Calculated properties

[r²SCAN] La2Pd6Au (#164): bare Drude plasma energy = 2.87 eV, smallest eigenvalue of the unscreened plasma frequency tensor = 2.32 eV, first (lowest) plasmon energy = 9.01 eV, solar energy absorption of an opaque layer = 46 %, light transmittance τv of a 10 nm layer = 24 %, width of the photon-energy range with hyperbolic dispersion = 0.00 eV
[r²SCAN] BaSrPdSi3 (Fmmm): bare Drude plasma energy = 2.61 eV, smallest eigenvalue of the unscreened plasma frequency tensor = 1.39 eV, first (lowest) plasmon energy = 12.01 eV, solar energy absorption of an opaque layer = 57 %, light transmittance τv of a 10 nm layer = 51 %, width of the photon-energy range with hyperbolic dispersion = 0.00 eV
[r²SCAN] BaMgAu2 (#62): bare Drude plasma energy = 3.30 eV, smallest eigenvalue of the unscreened plasma frequency tensor = 3.18 eV, first (lowest) plasmon energy = 7.94 eV, plasmonic figure of merit −ε′/ε″ at 633 nm = 0.75, solar energy absorption of an opaque layer = 38 %, light transmittance τv of a 10 nm layer = 41 %
[r2SCAN+rVV10] BaBiSb (#63): bare Drude plasma energy = 4.33 eV, smallest eigenvalue of the unscreened plasma frequency tensor = 0.75 eV, first (lowest) plasmon energy = 11.48 eV, solar energy absorption of an opaque layer = 46 %, light transmittance τv of a 10 nm layer = 44 %, width of the photon-energy range with hyperbolic dispersion = 0.53 eV
[r²SCAN] Ta4Ru5Zn (#123): bare Drude plasma energy = 3.82 eV, smallest eigenvalue of the unscreened plasma frequency tensor = 1.03 eV, first (lowest) plasmon energy = 16.28 eV, solar energy absorption of an opaque layer = 45 %, light transmittance τv of a 10 nm layer = 17 %, width of the photon-energy range with hyperbolic dispersion = 0.25 eV
[r²SCAN] BaZnSn (#187): bare Drude plasma energy = 1.57 eV, smallest eigenvalue of the unscreened plasma frequency tensor = 0.87 eV, first (lowest) plasmon energy = 10.02 eV, plasmonic figure of merit −ε′/ε″ at 633 nm = 0.08, solar energy absorption of an opaque layer = 55 %, light transmittance τv of a 10 nm layer = 44 %
[r²SCAN] Y2PtAgGa4 (#38): bare Drude plasma energy = 3.41 eV, smallest eigenvalue of the unscreened plasma frequency tensor = 2.82 eV, first (lowest) plasmon energy = 14.04 eV, plasmonic figure of merit −ε′/ε″ at 633 nm = 0.01, solar energy absorption of an opaque layer = 44 %, light transmittance τv of a 10 nm layer = 24 %
[r²SCAN] MnNi6In (#123): bare Drude plasma energy = 5.36 eV, smallest eigenvalue of the unscreened plasma frequency tensor = 5.19 eV, first (lowest) plasmon energy = 11.59 eV, plasmonic figure of merit −ε′/ε″ at 633 nm = 0.37, solar energy absorption of an opaque layer = 35 %, light transmittance τv of a 10 nm layer = 20 %